Relaxed structures from a DFT study of these cases:
- interstitial P in Ni2Si (Pnma)
- P on Si's site in Ni2Si (Pnma)
- P on Ni's site in Ni2Si (Pnma)
- P on Si's site near Si on Ni's site in Ni2Si (Pnma)

They can include metastable forms and reference structures, such as a clean host or a free molecule. Learned potentials proposed many of the starting structures, and made any amorphous part.

A periodic cell (Ni128PSi64), relaxed in r2SCAN:
193
Lattice="0 0 -14.0234 -9.8574 -7.398 -7.0117 -9.8574 7.398 7.0117" pbc="T T T"
Ni -10.684 -6.455 -17.976
Ni -8.976 -4.621 -17.086
Si -11.22 -4.609 -16.735
Si -6.328 -4.615 -16.724
Ni -12.527 -2.786 -16.106
Ni -7.58 -2.764 -16.077
Ni -10.086 -6.583 -15.501
Ni -10.049 -2.793 -15.481
Ni -5.117 -2.779 -15.472
Ni -14.989 -2.746 -15.45
Si -8.863 -4.702 -14.791
Si -13.708 -0.932 -14.832
Si -8.819 -0.933 -14.826
Si -3.878 -0.936 -14.821
Ni -11.48 -4.619 -14.465
Ni -6.584 -4.63 -14.452
Ni -6.547 -0.935 -14.451
Ni -1.596 -0.93 -14.45
Ni -16.446 -0.928 -14.435
Ni -11.443 -0.937 -14.447
Ni -13.137 -2.769 -13.608
Ni -8.257 -2.802 -13.62
Si -10.993 -6.478 -13.302
Si -15.838 -2.774 -13.229
Si -10.859 -2.795 -13.227
Si -5.969 -2.779 -13.238
Ni -9.661 -4.677 -12.567
Ni -14.574 -0.932 -12.592
Ni -9.64 -0.933 -12.586
Ni -4.714 -0.937 -12.565
Ni -12.117 -4.606 -11.991
Ni -7.184 -4.573 -11.988
Ni -17.042 -0.938 -11.981
Ni -12.108 -0.926 -11.981
Ni -7.186 -0.935 -11.968
Ni -2.269 -0.921 -11.999
Si -13.343 -2.771 -11.325
Si -8.453 -2.762 -11.338
Si -18.262 0.937 -11.307
Si -13.358 0.914 -11.326
Si -8.438 0.905 -11.342
Si -3.519 0.929 -11.336
Ni -15.609 -2.785 -10.957
Ni -5.779 0.908 -10.953
Ni -10.717 -6.441 -10.946
Ni -10.719 -2.769 -10.939
Ni -5.759 -2.761 -10.948
Ni -15.629 0.918 -10.94
Ni -10.704 0.914 -10.945
Ni -9.031 -4.571 -10.07
Ni -13.932 -0.926 -10.108
Ni -9.047 -0.929 -10.107
Ni -9.018 2.732 -10.104
Ni -13.924 2.773 -10.11
Ni -4.159 2.815 -10.127
Ni -4.015 -0.918 -10.035
Si -1.453 -0.93 -9.819
Si -11.309 -4.604 -9.702
Si -6.387 -4.6 -9.716
Si -16.198 -0.937 -9.731
Si -11.307 -0.924 -9.719
Si -6.323 -0.927 -9.715
Si -6.408 2.749 -9.727
Si -11.288 2.759 -9.716
Ni -2.714 1.083 -9.154
Ni -12.531 -2.764 -9.065
Ni -7.619 -2.735 -9.079
Ni -17.439 0.948 -9.077
Ni -12.533 0.918 -9.073
Ni -7.627 0.88 -9.085
Ni -12.503 4.621 -9.099
Ni -7.564 4.558 -8.986
Ni -10.047 -6.466 -8.466
Ni -5.177 -2.854 -8.491
Ni -14.971 -2.797 -8.488
Ni -10.081 -2.779 -8.454
Ni -10.08 0.923 -8.467
Ni -14.982 0.953 -8.46
Ni -5.187 1.002 -8.503
Ni -10.052 4.612 -8.491
Si -18.302 -0.969 -8.128
Si -8.835 -4.612 -7.788
Si -13.763 -0.923 -7.814
Si -8.884 -0.928 -7.815
Ni -2.239 -0.842 -7.786
Si -13.733 2.773 -7.825
Si -8.835 2.756 -7.813
Si -3.9 2.812 -7.84
Si -4.348 -0.927 -7.722
Si -8.886 6.471 -7.678
Ni -11.478 -4.622 -7.418
Ni -6.557 -4.627 -7.414
Ni -16.235 -0.926 -7.395
Ni -11.484 -0.93 -7.429
Ni -6.618 -0.928 -7.411
Ni -11.466 2.769 -7.437
Ni -6.563 2.771 -7.418
Ni -13.178 -2.773 -6.595
Ni -8.248 -2.768 -6.585
Ni -13.156 0.921 -6.597
Ni -8.246 0.915 -6.594
Ni -3.427 0.961 -6.617
Ni -13.154 4.615 -6.605
Ni -8.257 4.595 -6.574
Ni -18.191 0.77 -6.546
Si -10.884 -6.464 -6.223
Si -15.773 -2.794 -6.201
Si -10.902 -2.774 -6.204
Si -5.968 -2.777 -6.204
Si -15.878 0.942 -6.186
Si -10.892 0.915 -6.214
Si -5.962 0.925 -6.207
Si -10.881 4.61 -6.235
Ni -9.652 -0.929 -5.551
Ni -14.585 2.765 -5.597
Ni -9.653 2.751 -5.559
Ni -4.729 2.801 -5.563
Ni -9.65 -4.606 -5.541
Ni -14.569 -0.905 -5.534
Ni -4.732 -0.937 -5.473
Ni -9.68 6.467 -5.545
Ni -2.161 -0.943 -5.076
Ni -12.127 2.757 -4.967
Ni -12.12 -4.614 -4.936
Ni -7.18 -4.62 -4.943
Ni -17.073 -0.925 -4.918
Ni -12.111 -0.934 -4.947
Ni -7.186 -0.919 -4.93
Ni -7.18 2.747 -4.932
Si -13.379 -2.767 -4.322
Si -8.411 -2.773 -4.295
Si -13.369 0.911 -4.321
Si -8.435 0.912 -4.31
Si -3.429 0.902 -4.323
Si -13.362 4.62 -4.326
Si -8.43 4.584 -4.32
Si -18.141 1.04 -4.165
Ni -10.71 4.595 -3.964
Ni -15.666 -2.778 -3.909
Ni -10.682 -2.768 -3.931
Ni -5.769 -2.777 -3.921
Ni -15.656 0.935 -3.903
Ni -10.707 0.908 -3.933
Ni -5.716 0.913 -3.934
Ni -9.024 6.454 -3.198
Ni -13.95 -0.929 -3.084
Ni -9.01 -0.928 -3.077
Ni -4.026 -0.929 -3.085
Ni -13.983 2.741 -3.117
Ni -9.022 2.743 -3.089
Ni -4.024 2.755 -3.107
Si -16.208 -0.923 -2.669
Si -11.282 -0.933 -2.703
Si -6.316 -0.927 -2.707
Si -1.392 -0.931 -2.71
Si -6.282 2.74 -2.716
Si -11.274 2.753 -2.726
Ni -12.53 0.916 -2.072
Ni -7.576 0.914 -2.074
Ni -2.641 0.912 -2.054
Ni -12.563 4.518 -2.128
Ni -7.566 4.552 -2.126
Ni -17.42 0.986 -1.96
Ni -5.111 0.902 -1.456
Ni -10.063 4.585 -1.508
Ni -14.987 0.889 -1.426
Ni -10.053 0.927 -1.45
Si -13.771 2.737 -0.826
Si -8.76 2.787 -0.82
Si -3.887 2.765 -0.814
Ni -11.509 2.74 -0.444
Ni -6.506 2.758 -0.436
Ni -10.106 6.301 0.172
Ni -13.151 0.909 0.418
Ni -8.238 0.927 0.405
Ni -3.299 0.917 0.411
Ni -13.211 4.61 0.38
Ni -8.173 4.666 0.423
Ni -18.111 0.943 0.455
Si -15.829 0.915 0.801
Si -10.87 0.918 0.798
Si -5.953 0.904 0.786
P -11.034 4.482 0.754
Ni -14.583 2.759 1.441
Ni -9.655 2.828 1.393
Ni -4.711 2.754 1.43
Ni -7.18 2.73 2.012
Ni -12.125 2.75 2.069
Si -9.607 6.566 2.143
Si -13.366 4.625 2.689
Si -8.297 4.535 2.8
Ni -10.669 4.61 3.025
Ni -8.801 6.461 4.119

A periodic cell (Ni128PSi64), relaxed in r2SCAN:
193
Lattice="0 0 -14.0234 -9.8574 -7.398 -7.0117 -9.8574 7.398 7.0117" pbc="T T T"
Ni -10.7 -6.461 -17.967
Ni -9.006 -4.609 -17.09
Si -11.257 -4.616 -16.734
Si -6.296 -4.601 -16.729
Ni -12.516 -2.77 -16.079
Ni -7.573 -2.765 -16.086
Ni -10.06 -6.531 -15.51
Ni -10.042 -2.783 -15.477
Ni -5.113 -2.768 -15.468
Ni -14.985 -2.751 -15.443
Si -8.832 -4.676 -14.801
Si -13.706 -0.929 -14.824
Si -8.812 -0.926 -14.823
Si -3.881 -0.925 -14.811
Ni -11.478 -4.601 -14.462
Ni -6.554 -4.62 -14.453
Ni -16.452 -0.935 -14.438
Ni -11.439 -0.928 -14.443
Ni -6.543 -0.926 -14.446
Ni -1.601 -0.923 -14.427
Ni -13.142 -2.765 -13.597
Ni -8.242 -2.791 -13.617
Si -10.988 -6.44 -13.289
Si -15.827 -2.771 -13.217
Si -10.859 -2.783 -13.222
Si -5.96 -2.77 -13.232
Ni -9.652 -4.662 -12.572
Ni -14.572 -0.927 -12.587
Ni -9.635 -0.924 -12.585
Ni -4.715 -0.926 -12.554
Ni -12.113 -4.596 -11.982
Ni -7.183 -4.591 -11.997
Ni -17.039 -0.928 -11.981
Ni -12.103 -0.924 -11.976
Ni -7.184 -0.922 -11.965
Ni -2.264 -0.934 -11.974
Si -13.343 -2.766 -11.316
Si -8.437 -2.761 -11.334
Si -18.278 0.949 -11.313
Si -13.344 0.918 -11.32
Si -8.435 0.92 -11.338
Si -3.492 0.918 -11.316
Ni -10.721 -6.426 -10.929
Ni -15.611 -2.78 -10.946
Ni -10.705 -2.762 -10.936
Ni -5.775 -2.763 -10.946
Ni -15.614 0.925 -10.947
Ni -10.707 0.919 -10.941
Ni -5.761 0.915 -10.949
Ni -9.027 -4.579 -10.077
Ni -13.929 -0.923 -10.103
Ni -9.033 -0.919 -10.106
Ni -13.89 2.782 -10.107
Ni -9.046 2.756 -10.102
Ni -4.076 2.802 -10.115
Ni -4.018 -0.932 -10.032
Si -1.444 -0.934 -9.78
Si -11.306 -4.59 -9.694
Si -6.399 -4.606 -9.718
Si -16.191 -0.927 -9.73
Si -11.293 -0.922 -9.714
Si -6.328 -0.92 -9.714
Si -6.309 2.746 -9.699
Si -11.317 2.752 -9.703
Ni -12.528 -2.755 -9.058
Ni -7.622 -2.734 -9.078
Ni -12.529 0.909 -9.061
Ni -7.617 0.911 -9.094
Ni -17.425 0.976 -9.109
Ni -2.693 1.023 -9.106
Ni -7.562 4.53 -9.074
Ni -12.499 4.631 -9.064
Ni -10.047 -6.462 -8.458
Ni -14.971 -2.803 -8.479
Ni -5.186 -2.85 -8.498
Ni -10.073 0.93 -8.463
Ni -14.974 0.954 -8.47
Ni -5.174 0.995 -8.49
Ni -10.076 -2.773 -8.449
Ni -10.052 4.617 -8.442
Si -18.246 -0.939 -8.142
Si -8.829 -4.607 -7.795
Si -13.759 -0.922 -7.808
Si -8.869 -0.921 -7.817
Si -13.738 2.778 -7.815
Si -8.829 2.758 -7.812
Si -3.893 2.805 -7.822
Si -4.316 -0.93 -7.727
Ni -2.193 -0.94 -7.714
Si -8.89 6.479 -7.672
Ni -11.474 -4.616 -7.416
Ni -6.555 -4.627 -7.41
Ni -16.207 -0.925 -7.376
Ni -11.481 -0.923 -7.425
Ni -6.602 -0.923 -7.409
Ni -11.473 2.768 -7.421
Ni -6.561 2.777 -7.413
Ni -13.18 -2.772 -6.587
Ni -8.237 -2.764 -6.585
Ni -18.106 0.834 -6.56
Ni -13.165 0.923 -6.588
Ni -8.237 0.918 -6.593
Ni -3.407 0.945 -6.611
Ni -13.162 4.623 -6.588
Ni -8.239 4.6 -6.587
Si -10.881 -6.461 -6.215
Si -15.762 -2.799 -6.206
Si -10.899 -2.767 -6.202
Si -5.96 -2.778 -6.199
Si -15.826 0.946 -6.186
Si -10.89 0.92 -6.209
Si -5.959 0.927 -6.199
Si -10.892 4.61 -6.211
Ni -9.644 -0.925 -5.553
Ni -14.577 2.777 -5.578
Ni -9.643 2.759 -5.556
Ni -4.723 2.796 -5.557
Ni -9.647 -4.602 -5.545
Ni -14.567 -0.911 -5.514
Ni -4.729 -0.925 -5.469
Ni -9.675 6.467 -5.541
Ni -2.164 -0.923 -5.067
Ni -12.112 -4.618 -4.952
Ni -7.179 -4.609 -4.928
Ni -17.11 -0.987 -4.884
Ni -12.102 -0.917 -4.947
Ni -7.18 -0.927 -4.924
Ni -12.12 2.761 -4.944
Ni -7.173 2.754 -4.932
Si -13.332 -2.762 -4.308
Si -8.424 -2.77 -4.298
Si -13.374 0.918 -4.314
Si -8.42 0.915 -4.304
Si -3.439 0.918 -4.314
Si -13.367 4.614 -4.308
Si -8.419 4.594 -4.321
Si -18.161 1.017 -4.182
Ni -15.592 -2.78 -3.911
Ni -10.697 -2.766 -3.924
Ni -5.725 -2.771 -3.923
Ni -15.669 0.919 -3.905
Ni -10.689 0.917 -3.931
Ni -5.722 0.917 -3.923
Ni -10.695 4.6 -3.945
Ni -9.019 6.465 -3.196
Ni -13.926 -0.924 -3.076
Ni -9.007 -0.926 -3.075
Ni -4.014 -0.922 -3.08
Ni -13.997 2.739 -3.105
Ni -9 2.753 -3.079
Ni -4.031 2.766 -3.094
Si -16.178 -0.929 -2.66
Si -11.278 -0.922 -2.701
Si -6.306 -0.926 -2.704
Si -1.403 -0.917 -2.679
Si -6.291 2.744 -2.701
Si -11.246 2.758 -2.712
Ni -12.526 0.925 -2.074
Ni -7.575 0.913 -2.063
Ni -12.562 4.501 -2.105
Ni -7.565 4.558 -2.105
Ni -2.646 0.927 -2.042
Ni -17.422 0.98 -1.966
Ni -10.047 0.927 -1.455
Ni -10.061 4.65 -1.487
Ni -14.988 0.886 -1.423
Ni -5.115 0.917 -1.44
Si -13.771 2.733 -0.819
Si -8.814 2.81 -0.796
Si -3.884 2.768 -0.799
Ni -11.503 2.736 -0.448
Ni -6.541 2.765 -0.414
Ni -10.005 6.446 0.173
Ni -13.148 0.909 0.421
Ni -8.236 0.939 0.408
Ni -3.3 0.922 0.427
Ni -13.293 4.591 0.396
Ni -18.109 0.949 0.453
Ni -8.213 4.676 0.453
Si -11.032 4.576 0.724
Si -15.833 0.913 0.8
Si -10.869 0.926 0.797
Si -5.964 0.916 0.799
Ni -4.715 2.75 1.45
Ni -9.667 2.799 1.417
Ni -14.587 2.742 1.459
Ni -12.116 2.757 2.042
Ni -7.193 2.797 2.08
Si -9.693 6.521 2.188
Si -13.302 4.634 2.696
P -8.403 4.524 2.781
Ni -10.692 4.603 3.083
Ni -8.791 6.45 4.128

A periodic cell (Ni127PSi64), relaxed in r2SCAN:
192
Lattice="0 0 -14.0234 -9.8574 -7.398 -7.0117 -9.8574 7.398 7.0117" pbc="T T T"
Ni -10.706 -6.471 -17.968
Ni -9.017 -4.618 -17.104
Si -11.291 -4.622 -16.738
Si -6.32 -4.617 -16.713
Ni -12.535 -2.774 -16.094
Ni -7.584 -2.774 -16.088
Ni -10.064 -6.466 -15.487
Ni -15.003 -2.774 -15.494
Ni -10.063 -2.774 -15.475
Ni -5.095 -2.774 -15.443
Si -8.821 -4.621 -14.825
Si -13.761 -0.925 -14.832
Si -8.821 -0.927 -14.825
Si -3.795 -0.921 -14.832
Ni -11.483 -4.618 -14.453
Ni -11.483 -0.931 -14.453
Ni -6.555 -4.616 -14.445
Ni -16.379 -0.919 -14.431
Ni -6.555 -0.932 -14.445
Ni -13.178 -2.774 -13.613
Ni -8.231 -2.774 -13.607
Si -10.883 -6.464 -13.245
Si -15.734 -2.774 -13.229
Si -10.895 -2.774 -13.226
Si -5.956 -2.774 -13.221
Ni -9.645 -4.616 -12.583
Ni -14.568 -0.908 -12.568
Ni -9.645 -0.933 -12.583
Ni -4.71 -0.923 -12.603
Ni -12.112 -4.602 -11.966
Ni -7.175 -4.626 -11.972
Ni -17.027 -0.893 -11.953
Ni -12.112 -0.947 -11.966
Ni -7.175 -0.923 -11.972
Ni -2.254 -0.919 -11.977
Si -13.373 -2.774 -11.322
Si -8.407 -2.774 -11.323
Si -18.292 0.929 -11.308
Si -13.34 0.911 -11.323
Si -8.418 0.919 -11.32
Si -3.508 0.927 -11.324
Ni -10.691 -6.434 -10.962
Ni -10.691 0.885 -10.962
Ni -15.655 -2.774 -10.936
Ni -10.679 -2.774 -10.942
Ni -5.796 -2.774 -10.93
Ni -15.606 0.934 -10.923
Ni -5.783 0.93 -10.932
Ni -8.997 -4.618 -10.101
Ni -13.953 -0.935 -10.094
Ni -8.997 -0.931 -10.101
Ni -4.098 -0.92 -10.104
Ni -13.893 2.775 -10.104
Ni -9.052 2.778 -10.088
Ni -4.103 2.774 -10.102
Si -11.399 2.688 -9.822
Si -11.268 -4.608 -9.708
Si -6.37 -4.628 -9.708
Si -16.217 -0.916 -9.708
Si -11.268 -0.94 -9.708
Si -6.37 -0.921 -9.708
Si -1.435 -0.907 -9.722
Si -6.379 2.781 -9.708
Ni -12.528 -2.774 -9.076
Ni -7.603 -2.774 -9.058
Ni -17.446 0.94 -9.067
Ni -12.527 0.882 -9.055
Ni -7.607 0.93 -9.068
Ni -2.68 0.933 -9.08
Ni -12.456 4.624 -9.074
Ni -7.684 4.624 -9.027
Si -10.066 4.624 -8.791
Ni -10.067 -6.487 -8.466
Ni -14.989 -2.774 -8.454
Ni -10.067 -2.774 -8.456
Ni -5.141 -2.774 -8.455
Ni -10.067 0.939 -8.466
Ni -5.143 0.918 -8.456
Ni -14.976 0.949 -8.435
Si -8.834 -4.628 -7.813
Si -13.748 -0.922 -7.805
Si -8.834 -0.921 -7.813
Si -3.895 -0.923 -7.817
Si -8.785 2.749 -7.767
Si -13.653 2.771 -7.82
Si -3.904 2.775 -7.821
Si -8.785 6.498 -7.767
Ni -1.615 -0.916 -7.455
Ni -11.269 2.963 -7.475
Ni -11.269 6.284 -7.475
Ni -11.466 -4.634 -7.422
Ni -6.556 -4.617 -7.422
Ni -16.4 -0.918 -7.43
Ni -11.466 -0.915 -7.422
Ni -6.556 -0.932 -7.422
Ni -6.522 2.768 -7.42
Ni -13.158 -2.774 -6.591
Ni -8.247 -2.774 -6.587
Ni -18.1 0.926 -6.592
Ni -13.129 0.927 -6.585
Ni -8.235 0.908 -6.572
Ni -3.305 0.929 -6.601
Ni -13.127 4.624 -6.594
Ni -8.108 4.624 -6.549
Si -10.858 -6.515 -6.236
Si -15.825 -2.774 -6.211
Si -10.885 -2.774 -6.211
Si -5.973 -2.774 -6.196
Si -15.824 0.931 -6.206
Si -5.959 0.912 -6.198
Si -10.858 0.967 -6.236
P -10.999 4.624 -5.981
Ni -9.652 -4.63 -5.556
Ni -14.585 -0.928 -5.567
Ni -9.652 -0.919 -5.556
Ni -4.719 -0.93 -5.567
Ni -14.567 2.773 -5.591
Ni -4.71 2.757 -5.557
Ni -9.637 2.866 -5.568
Ni -9.637 6.382 -5.568
Ni -12.123 -4.615 -4.952
Ni -17.052 -0.921 -4.951
Ni -12.123 -0.934 -4.952
Ni -2.267 -0.908 -5.019
Ni -12.112 2.768 -4.965
Ni -7.177 -4.62 -4.929
Ni -7.177 -0.929 -4.929
Ni -7.17 2.742 -4.942
Si -13.382 -2.774 -4.31
Si -8.429 -2.774 -4.305
Si -18.275 0.931 -4.308
Si -13.365 0.922 -4.312
Si -8.434 0.921 -4.296
Si -3.483 0.938 -4.311
Si -13.397 4.624 -4.302
Si -8.368 4.624 -4.27
Ni -15.667 -2.774 -3.918
Ni -10.7 -2.774 -3.931
Ni -5.739 -2.774 -3.912
Ni -15.641 0.92 -3.92
Ni -10.706 0.923 -3.944
Ni -5.748 0.916 -3.912
Ni -10.689 4.624 -3.855
Ni -13.96 -0.925 -3.091
Ni -9.017 -0.93 -3.08
Ni -4.036 -0.926 -3.092
Ni -13.955 2.77 -3.092
Ni -9.004 2.766 -3.081
Ni -4.095 2.784 -3.083
Ni -9.004 6.481 -3.081
Si -1.541 -0.839 -2.811
Si -16.237 -0.931 -2.696
Si -11.291 -0.926 -2.715
Si -6.32 -0.931 -2.689
Si -11.293 2.757 -2.71
Si -6.359 2.765 -2.697
Ni -17.465 0.92 -2.056
Ni -12.537 0.917 -2.068
Ni -7.588 0.91 -2.055
Ni -12.536 4.624 -2.064
Ni -2.669 0.967 -2.043
Ni -7.591 4.624 -2.038
Ni -10.064 0.917 -1.464
Ni -15 0.932 -1.444
Ni -5.119 0.901 -1.423
Ni -10.054 4.624 -1.449
Si -13.752 2.773 -0.806
Si -8.819 2.767 -0.802
Si -3.89 2.772 -0.793
Si -8.819 6.48 -0.802
Ni -11.472 2.765 -0.444
Ni -6.543 2.767 -0.418
Ni -18.093 0.942 0.439
Ni -13.163 0.921 0.411
Ni -8.242 0.924 0.419
Ni -3.271 0.922 0.427
Ni -13.162 4.624 0.405
Ni -8.24 4.624 0.413
Si -15.817 0.937 0.814
Si -10.883 0.915 0.779
Si -5.967 0.919 0.805
Si -10.88 4.624 0.751
Ni -14.576 2.78 1.445
Ni -9.656 2.775 1.443
Ni -4.728 2.777 1.445
Ni -9.656 6.472 1.443
Ni -12.124 2.757 1.992
Ni -7.195 2.771 2.061
Si -13.334 4.624 2.683
Si -8.431 4.624 2.684
Ni -10.749 4.624 3.059
Ni -9.052 6.47 3.936

A periodic cell (Ni127PSi64), relaxed in r2SCAN:
192
Lattice="0 0 -14.0234 -9.8574 -7.398 -7.0117 -9.8574 7.398 7.0117" pbc="T T T"
Ni -10.703 -6.474 -17.943
Ni -9.011 -4.629 -17.109
Si -11.284 -4.626 -16.719
Si -6.378 -4.638 -16.724
Ni -12.523 -2.774 -16.082
Ni -7.613 -2.774 -16.065
Ni -10.064 -6.496 -15.464
Ni -14.988 -2.774 -15.459
Ni -10.067 -2.774 -15.466
Ni -5.121 -2.774 -15.485
Si -8.833 -4.631 -14.82
Si -13.736 -0.928 -14.823
Si -8.833 -0.917 -14.82
Si -3.879 -0.928 -14.83
Ni -16.432 -0.929 -14.452
Ni -11.462 -4.634 -14.435
Ni -6.557 -4.615 -14.443
Ni -11.462 -0.914 -14.435
Ni -6.557 -0.934 -14.443
Ni -1.6 -0.933 -14.409
Ni -13.148 -2.774 -13.604
Ni -8.248 -2.774 -13.598
Si -10.861 -6.495 -13.216
Si -15.845 -2.774 -13.23
Si -10.881 -2.774 -13.222
Si -5.97 -2.774 -13.226
Ni -9.651 -4.631 -12.567
Ni -14.582 -0.932 -12.595
Ni -9.651 -0.918 -12.567
Ni -4.713 -0.942 -12.584
Ni -12.117 -4.62 -11.967
Ni -7.187 -4.639 -11.964
Ni -17.042 -0.924 -11.967
Ni -12.117 -0.929 -11.967
Ni -7.187 -0.91 -11.964
Ni -2.25 -0.932 -11.96
Si -13.358 -2.774 -11.325
Si -8.411 -2.774 -11.317
Si -18.289 0.922 -11.329
Si -13.326 0.937 -11.319
Si -8.474 0.929 -11.324
Si -3.482 0.92 -11.311
Ni -15.632 -2.774 -10.951
Ni -10.738 -6.466 -10.937
Ni -10.689 -2.774 -10.94
Ni -5.781 -2.774 -10.94
Ni -15.616 0.919 -10.941
Ni -10.738 0.917 -10.937
Ni -5.75 0.916 -10.935
Ni -9.08 2.832 -10.157
Ni -9.008 -4.622 -10.095
Ni -13.949 -0.93 -10.112
Ni -9.008 -0.926 -10.095
Ni -4.086 -0.927 -10.099
Ni -13.953 2.759 -10.093
Ni -4.069 2.772 -10.093
Si -11.277 -4.605 -9.71
Si -6.366 -4.629 -9.715
Si -16.213 -0.923 -9.722
Si -11.277 -0.944 -9.71
Si -6.366 -0.92 -9.715
Si -1.434 -0.923 -9.713
Si -6.337 2.772 -9.715
Si -11.353 2.666 -9.632
Ni -12.501 4.624 -9.212
Ni -12.535 -2.774 -9.075
Ni -7.596 -2.774 -9.066
Ni -17.462 0.916 -9.074
Ni -7.613 0.948 -9.099
Ni -2.67 0.918 -9.055
Ni -7.592 4.624 -9.065
Ni -12.557 0.853 -9.044
Ni -10.093 4.624 -8.563
Ni -10.075 -6.462 -8.456
Ni -14.991 -2.774 -8.483
Ni -5.135 -2.774 -8.461
Ni -15 0.944 -8.457
Ni -10.075 0.913 -8.456
Ni -5.143 0.942 -8.453
Ni -10.064 -2.774 -8.45
Si -8.814 -4.621 -7.814
Si -13.774 -0.923 -7.809
Si -8.814 -0.928 -7.814
Si -3.924 -0.91 -7.815
Si -13.736 2.777 -7.818
Si -8.846 2.776 -7.846
Si -3.878 2.777 -7.811
Si -8.846 6.472 -7.846
Ni -11.494 -4.61 -7.423
Ni -6.538 -4.628 -7.431
Ni -16.358 -0.918 -7.428
Ni -11.494 -0.939 -7.423
Ni -6.538 -0.921 -7.431
Ni -1.65 -0.926 -7.419
Ni -11.457 2.783 -7.397
Ni -6.575 2.779 -7.44
Ni -13.183 -2.774 -6.593
Ni -8.222 -2.774 -6.592
Ni -18.11 0.91 -6.589
Ni -13.168 0.93 -6.582
Ni -8.248 0.929 -6.61
Ni -3.292 0.929 -6.582
Ni -13.134 4.624 -6.618
Ni -8.272 4.624 -6.62
Si -10.89 -6.46 -6.205
Si -15.756 -2.774 -6.216
Si -10.903 -2.774 -6.199
Si -5.945 -2.774 -6.211
Si -15.816 0.94 -6.208
Si -10.89 0.912 -6.205
Si -5.978 0.937 -6.209
Si -10.861 4.624 -6.191
Ni -9.649 -4.615 -5.569
Ni -9.649 -0.933 -5.569
Ni -4.718 -0.902 -5.56
Ni -14.571 2.791 -5.572
Ni -9.642 2.767 -5.565
Ni -4.725 2.782 -5.583
Ni -9.642 6.481 -5.565
Ni -14.567 -0.915 -5.547
Ni -7.194 -4.647 -4.966
Ni -17.034 -0.856 -4.958
Ni -7.194 -0.902 -4.966
Ni -7.185 2.774 -4.956
Ni -12.106 -4.623 -4.944
Ni -2.219 -1.056 -4.862
Ni -12.106 -0.925 -4.944
Ni -12.108 2.781 -4.948
Si -13.343 -2.774 -4.305
Si -8.419 -2.774 -4.307
Si -3.703 -2.774 -4.346
Si -18.331 0.92 -4.313
Si -13.339 0.929 -4.299
Si -8.432 0.928 -4.317
Si -3.469 0.912 -4.308
Si -13.364 4.624 -4.321
Si -8.431 4.624 -4.331
Ni -15.631 -2.774 -3.921
Ni -10.691 -2.774 -3.918
Ni -5.891 -2.774 -3.911
Ni -15.607 0.934 -3.923
Ni -10.703 0.925 -3.92
Ni -5.759 0.93 -3.929
Ni -10.699 4.624 -3.908
Ni -13.926 -0.923 -3.081
Ni -9.011 -0.92 -3.086
Ni -4.096 -0.91 -3.082
Ni -13.943 2.776 -3.088
Ni -9.021 2.778 -3.097
Ni -4.092 2.779 -3.1
Ni -9.021 6.469 -3.097
Si -16.194 -0.922 -2.704
Si -11.284 -0.923 -2.695
Si -6.378 -0.91 -2.7
Si -11.292 2.772 -2.701
Si -6.356 2.772 -2.71
Si -1.496 -0.817 -2.621
Ni -17.471 0.902 -2.088
Ni -7.605 0.933 -2.062
Ni -12.533 4.624 -2.069
Ni -7.597 4.624 -2.086
Ni -12.527 0.932 -2.043
Ni -2.7 0.997 -2.032
Ni -15.001 0.907 -1.442
Ni -10.064 0.948 -1.441
Ni -5.143 0.905 -1.445
Ni -10.055 4.624 -1.416
Si -13.781 2.759 -0.803
Si -8.755 2.774 -0.835
Si -3.917 2.773 -0.798
Si -8.755 6.473 -0.835
Ni -11.508 2.775 -0.407
Ni -6.501 2.768 -0.417
Ni -18.105 0.921 0.402
Ni -13.149 0.921 0.429
Ni -8.253 0.939 0.422
Ni -3.311 0.92 0.43
Ni -13.178 4.624 0.412
Ni -8.138 4.624 0.387
P -10.974 4.624 0.658
Si -15.835 0.913 0.802
Si -10.861 0.947 0.807
Si -5.959 0.91 0.804
Ni -9.684 2.921 1.402
Ni -9.684 6.327 1.402
Ni -14.576 2.752 1.452
Ni -4.709 2.765 1.464
Ni -7.176 2.705 2.054
Ni -12.077 2.905 2.149
Si -8.177 4.624 2.685
Si -10.608 4.624 3.102
Ni -9.08 6.415 3.867
